Calculated properties

| compound | symmetry | system | theory | remark | result |
|---|---|---|---|---|---|
| ZrB2 | P6/mmm | substitutional Si on the B site | RPBE on r²SCAN geometries | not checked against measurements; may not be converged with the cell's size | Si impurity formation energy, referenced to bulk Si and bulk B 2.14 eV |
| the reaction Ir(hfac)(CO)2* → Ir(CF3C(O)CC(CF3)O)(CO)2* + H* on Ir(211) precovered with 5.5 CH3 per nm² | - | 1.82 nm² cell, hfac: hexafluoroacetylacetonate | rev-vdW-DF2 | - | C-H separation at the saddle point for the dissociating bond 1.42 Å; magnitude of the imaginary vibrational wavenumber at the saddle point, slab kept rigid 589 cm^-1; net QTAIM charge on the adsorbate in the transition state -0.61 e; ZPE(TS) − ZPE(reactant state) -0.15 eV |